{"formula": "B2 CoAl", "case": "Cd on the Al site (CdAl), substitution level 1/16", "xc": "r²SCAN", "density of states within about 0.4 eV of the Fermi level [states/eV per atom]": 0.402}
{"formula": "EuGe2-type BaSi2", "xc": "HSE", "density of states within about 0.4 eV of the Fermi level [states/eV per atom]": 0.207}
{"formula": "triclinic Hf4TaSSe9", "sg": "P1", "case": "neutral Se vacancy (VSe) (site 9 of 9), 30-atom host supercell", "xc": "r²SCAN+D3(BJ)", "density of states within about 0.4 eV of the Fermi level [states/eV per atom]": 0.217}
{"formula": "orthorhombic ScRu2As2", "sg": "Fmmm", "xc": "GGA-PBEsol", "density of states within about 0.4 eV of the Fermi level [states/eV per atom]": 0.457}
{"formula": "Mg4PdAg2Sn", "sg": "R-3m", "case": "neutral Mg vacancy (14-fold site), 32-atom cell", "xc": "SG4", "density of states within about 0.4 eV of the Fermi level [states/eV per atom]": 0.309}
{"formula": "orthorhombic IrAl3", "sg": "Pnma", "case": "In on the Al site (InAl) (site 1 of 2), substitution level 1/24", "xc": "BEEF-vdW", "density of states within about 0.4 eV of the Fermi level [states/eV per atom]": 0.275}
{"formula": "tetragonal SrAuZnSi2", "sg": "I-4m2", "xc": "HISS", "density of states within about 0.4 eV of the Fermi level [states/eV per atom]": 0.180}
{"formula": "Y4SnC2Bi", "sg": "P-6m2", "xc": "HSE", "density of states within about 0.4 eV of the Fermi level [states/eV per atom]": 0.256}
{"formula": "rhombohedral La2AsTe", "sg": "R-3m", "case": "neutral interstitial H (H_i), 28-atom host supercell", "xc": "HSE12", "density of states within about 0.4 eV of the Fermi level [states/eV per atom]": 0.290}
{"formula": "orthorhombic TiV5W6", "sg": "Immm", "xc": "rMS-RPBEl", "density of states within about 0.4 eV of the Fermi level [states/eV per atom]": 0.982}
{"formula": "Y2GaTe", "sg": "C2/c", "xc": "HSE", "density of states within about 0.4 eV of the Fermi level [states/eV per atom]": 0.463}
{"formula": "NiTa2S6", "case": "neutral Ta vacancy (VTa) in a sheet, 27-atom host supercell", "xc": "DFT-LDA", "density of states within about 0.4 eV of the Fermi level [states/eV per atom]": 0.203}
{"formula": "W3AlO8", "sg": "P-1", "case": "S substituting for O (site 2 of 8), 1 in 32", "xc": "r²SCAN", "density of states within about 0.4 eV of the Fermi level [states/eV per atom]": 0.289}
{"formula": "cubic V4GaSe8", "xc": "GGA-PBEsol", "density of states within about 0.4 eV of the Fermi level [states/eV per atom]": 0.443, "spin polarisation near the Fermi level [%]": -2.69, "largest spin moment on one atom [μB]": 1.194}
{"formula": "tetragonal Ti2NiAl", "sg": "P4/mmm", "case": "neutral interstitial H (H_i), 32-atom host supercell", "xc": "mBEEF", "density of states within about 0.4 eV of the Fermi level [states/eV per atom]": 0.976}
{"formula": "Zr5Ge3N", "sg": "P63/mcm", "case": "neutral N vacancy, 36-atom cell", "xc": "HSE", "density of states within about 0.4 eV of the Fermi level [states/eV per atom]": 0.368}